Simulation summary

According to r²SCAN, tetragonal Hf3Pd2Zr (P4mm, tetragonal) has an out-of-plane (c-axis) ρλ product of 15.50 10⁻¹⁶ Ω m².

At the GGA-PBEsol level, tetragonal CCu2Ru2Y (P4/mmm, tetragonal) (fixed YRu2Zn2C cell) shows an out-of-plane (c-axis) ρλ product of 13.98 10⁻¹⁶ Ω m².

At the r²SCAN level, trigonal RuV2 (P-3m1, trigonal) shows an out-of-plane (c-axis) ρλ product of 10.81 10⁻¹⁶ Ω m².

At the r²SCAN level, CaZnCu (P4/nmm) shows an out-of-plane (c-axis) ρλ product of 24.98 10⁻¹⁶ Ω m².

At the r²SCAN level, SrRuRhAs2 (I-4m2) shows an out-of-plane (c-axis) ρλ product of 35.74 10⁻¹⁶ Ω m².

According to GGA-PBEsol, tetragonal AgIn2Sc3 (P4/mmm, tetragonal) has an out-of-plane (c-axis) ρλ product of 15.58 10⁻¹⁶ Ω m².

According to GGA-PBEsol, tetragonal AgBa2CRu (P4/mmm, tetragonal) has an out-of-plane (c-axis) ρλ product of 7.418 10⁻¹⁶ Ω m², a Poisson's ratio (Hill) of 0.324, a polycrystalline longitudinal elastic wave velocity vl of 3.660 km s⁻¹, a shear sound speed (polycrystalline) of 1.867 km s⁻¹ and a Debye temperature from elastic wave velocities of 211.8 K.

At the GGA-PBEsol level, hexagonal AlGa (P-6m2, hexagonal) shows an out-of-plane (c-axis) ρλ product of 4.345 10⁻¹⁶ Ω m².

At the r²SCAN level, TiAg5 (P-62m) (on the lattice of ScAg5) shows an out-of-plane (c-axis) ρλ product of 11.56 10⁻¹⁶ Ω m².

According to GGA-PBEsol, LuSi2 (I41/amd) has an out-of-plane (c-axis) ρλ product of 9.256 10⁻¹⁶ Ω m².

At the r²SCAN level, trigonal Pd3Si2 (P-3m1, trigonal) shows an out-of-plane (c-axis) ρλ product of 8.673 10⁻¹⁶ Ω m².

According to MS-B86bl, α-Ti has an out-of-plane (c-axis) ρλ product of 10.06 10⁻¹⁶ Ω m².

According to r²SCAN, rhombohedral HfP2Sr (R-3m, rhombohedral) has an out-of-plane (c-axis) ρλ product of 108.3 10⁻¹⁶ Ω m².

According to r²SCAN, trigonal C3HfW2 (P-3m1, trigonal) has an out-of-plane (c-axis) ρλ product of 9.748 10⁻¹⁶ Ω m².

According to r²SCAN, tetragonal AuTi3 (I4/mmm, tetragonal) (fixed Ti3Cu cell) has an out-of-plane (c-axis) ρλ product of 13.45 10⁻¹⁶ Ω m².